Simulation summary

[EAM (force field)] triclinic AlAg7 (space group P-1, No. 2): lowest zone-centre optic mode frequency (negative when imaginary) = 69.75 cm-1
[r2SCAN meta-GGA] InN (space group P42/mnm): bulk modulus B_0 = 130 GPa [experiment: InN (wurtzite, P63mc): bulk modulus 125.5 GPa (fitted with unusually high pressure derivative 12.7, angle-dispersive X-ray diffraction)]
[HSE06 hybrid DFT] tetragonal Mo2TiSiN2 (space group P4mm, No. 99): calculated band gap = 0.00 eV
[r2SCAN meta-GGA] tetragonal Pd4Co5 (space group I4/mmm, No. 139): atomic volume = 12.9 A^3/atom
[r2SCAN meta-GGA] tetragonal ZnAu6Ti (space group P4/mmm, No. 123) (remark: doubtful: it relaxed to a cell whose proportions differ from the given one's by over 8%): formation energy per atom = -0.15 eV/atom
[r²SCAN+rVV10] vanadium aluminum carbide MAX phase (remark: doubtful: the average over energy may be far from the value at the Fermi level itself, and can even change the other way): electronic density of states near the Fermi level (within about 0.2 eV) = 0.532 states/eV per atom
[DFT (PBEsol)] rhombohedral FeRbF6 (space group R-3m, No. 166) (remark: without LO-TO splitting): highest optical phonon frequency at Γ = 676 cm-1
[WC] tetragonal Ca2KCsSb2 (space group P4mm, No. 99) (remark: doubtful): electron effective mass m* = 0.23 m₀
[DFT (PBEsol)] tetragonal Bi2Ba5OTe (space group P4/mmm, No. 123): elastic stiffness constant C13 = 17.82 GPa, elastic stiffness constant C33 = 60.86 GPa, elastic stiffness constant C44 = 14.08 GPa, polycrystalline Poisson's ratio ν (Hill average) = 0.264, longitudinal acoustic velocity (polycrystalline average) = 3.130 km s⁻¹, polycrystalline transverse sound velocity = 1.773 km s⁻¹
[DFT (PBEsol)] delafossite CoPtO2, -3% uniaxial strain along [1-100], other dimensions held: electronic density of states near the Fermi level (within about 0.2 eV) = 0.182 states/eV per atom, Fermi velocity averaged over the Fermi surface = 6.147 10⁵ m/s, strain energy = 11.34 meV/atom, axial stress under uniaxial loading (tensile positive) = -12.52 GPa
[r2SCAN meta-GGA] PbNbNO2 (space group P4/mmm): unit cell dimension a = 4.025 Å, unit-cell parameter c = 4.131 Å, theoretical density = 8.588 g/cm3, nearest-neighbor distance averaged over all atoms = 2.190 Å, shortest N–neighbor distance in the first coordination shell = 2.066 Å, maximum distance from N to its first-shell neighbors = 2.066 Å
[DFT (PBEsol)] monoclinic In2HfF8 (space group C2/m, No. 12): formation energy per atom = -2.91 eV/atom
[PET-OMat-S (machine-learned potential)] monoclinic GaTlZnSe2Te2 (space group C2, No. 5): formation energy per atom = -0.38 eV/atom
[HSE06 hybrid DFT] rhombohedral NbTlBa2O6 (space group R-3, No. 148): formation energy per atom = -2.47 eV/atom
[HSE06 hybrid DFT] tetragonal MnIr (space group P4/mmm, No. 123), +3.6% shear strain between [110] and [001]: net magnetic moment μ = 0.19 μB per atom
[PET-OMat-S (machine-learned potential)] tetragonal Pd4MnW (space group P4/mmm, No. 123) (remark: not the ground state): formation energy per atom = -0.14 eV/atom